DFT results

tetragonal Ge1 Te8 W1 (P422, No. 89) by revPBE (remark: doubtful: it includes the strain energy of another functional's geometry) → formation energy 0.1 eV per atom
tetragonal N1 P1 Y2 (P4/mmm, No. 123) by DFT-PBE → formation energy -1.4 eV per atom